HSE06 gives polar orthorhombic (Pca21) HfO2 with Ni on 6.25% of the cation sites and compensating vacancies on 3.12% of the O sites (stress-free, one quasi-random Hf30Ni2O62 cell) (remark: not checked against measurements) a computed band gap (counting any defect levels) of 4.60 eV.
DD-PBE0 on HSE06 geometries predicts that Fe on the Ti site in anatase (TiO2) (charge +2, spin 2, about Cs symmetry, nucleus: Ti with 6 O at 1.89 to 2.03 Å, 3.02 Å from the atom with the most spin) (remark: not checked against measurements; a lower, rearranged state exists; the sign means little, as η is near 1) has a CQ(⁴⁷Ti) of -8.11 MHz.
HSE06-D3(BJ)//r2SCAN+rVV10 gives the reaction O-H* + MoO2Cl2 → O-MoO2Cl* + HCl on hydroxylated m-ZrO2(-111) with 4.5 bridging OH/nm² (1.33 nm² cell) (remark: r2SCAN+rVV10 missed its lab check on barriers; a higher saddle may lie on the way; includes a rearrangement of the surface; the saddle covers only part of the step) an activation barrier relative to the adsorbed state of 0.56 eV.
r2SCAN on HSE06 geometries predicts that a Mg–vacancy defect pair (Mg(Zn)–V(Zn)) in monoclinic ZnGaInO4 (space group P2/m) (Ga and Zn ordered in rows, charge -1, spin 1/2, about C1 symmetry, nucleus: O with 2 Ga at 1.87 to 2.15 Å and 2 Zn at 2.00 to 2.03 Å, 2.53 Å from the atom with the most spin) (remark: this charge is never the stable one) has a CQ(¹⁷O) of -2.69 MHz and a net unpaired spin inside the atomic Voronoi polyhedron of 0.083 electrons.
RPBE//rev-vdW-DF2 gives the elementary step PF2* → PF* + F* at the Al/Ni-terminated (110) surface of NiAl a reaction barrier measured from the adsorbed reactant of 0.15 eV.
r2SCAN on r2SCAN+rVV10 geometries gives a C atom (in CH3; bonded to 3 H, and to Al of the surface) of reacted SiHMe3 (split into C2H7Si (on Al and N) and CH3 (on Al)) on bare AlN(10-10) (coverage 1.08 per nm²) (remark: other products may be lower) a net Bader charge of the carbon atom in the ground state of -0.71 e, a net Bader charge of the core-ionized carbon atom, core-hole charge included of -1.37 e and a Bader electrons gained by the adsorbate upon core-hole creation (overestimates the charge transfer) of 0.17.
r2SCAN+rVV10 with HSE06 band edges predicts that Sb on the B site in hexagonal BN (in the growth that favours it most, with chemical potentials relative to the elements of 0 eV for Sb and -1.77 eV for B) (remark: not converged with the cell's size; not checked against measurements) has a formation energy at the VBM for charge state +1 of 4.08 eV, a formation energy at the VBM for charge state 0 of 4.79 eV, a formation energy at the VBM for charge state -1 of 9.80 eV, a formation energy at the VBM for charge state -2 of 14.57 eV and a ΔHf (EF = E_VBM + Eg/2) of 4.79 eV.
ωB97M-V/SMD//B3LYP-D4 predicts that Si–Ge bond cleavage in Si(GeH3)2(OH)-GeH3 (a cluster model of SiGe) by HF in aqueous solution (3 further explicit waters, etchant at 1 mol/L, associative path) (remark: this method missed its lab check; in ωB97M-V/SMD it lies below a neighboring minimum, so is no barrier from that side) has a Gibbs free energy of the first transition state (Si-F bond formation and 2 H transfers) relative to the separated reactants at 25 °C of 57.4 kJ mol⁻¹ and a Gibbs free energy of TS3 (2 H transfers) relative to the separated reactants at 25 °C of 58.9 kJ mol⁻¹.
r2SCAN-D4//ωB97X-D3(BJ) predicts that the gas-phase EI fragmentation pathway InH3(C2H4) + e⁻ → InH2(C2H4) + H⁺ + 2e⁻ (remark: not checked against measurements) has a 0 K thermochemical limit for the reaction of 16.41 eV.
optB88-vdW//rev-vdW-DF2 gives Rh(EtCp) adsorbed on Rh(111) precovered with 4.0 N per nm² (1.01 nm² cell) (remark: the same calculation in rev-vdW-DF2 missed its lab check on clean surfaces) an energy of formation from Rh(s), CH4(g) and H2(g) of 5.52 eV and an E_ads − E_ads(clean surface), positive if weaker of -0.36 eV.
r²SCAN predicts that K on the Al site in alpha-Al2O3 (space group R-3c) has a shortest K–O bond length, q = -1 of 2.12 Å, a K off-site displacement, q = -1 of 0.54 Å, a shortest K–O bond length, q = -2 of 2.15 Å and a K off-site displacement, q = -2 of 0.48 Å.
B3LYP-D4/C-PCM predicts that the second intermediate in the aqueous cleavage of the Zr-O bond of Zr(OH)3-OSi(OH)3 (a cluster model of a silicate of Zr) by HF (3 further explicit waters, etchant at 1 mol/L, a path on which the metal first binds the new group; at this point: with the bond whole and a new group other than water on the metal) has a zirconium–oxygen separation along the bond to the leaving group of 2.376 Å, a length of the new Zr-F bond of 1.984 Å and a ∠(new ligand–central atom–leaving group) of 83 °.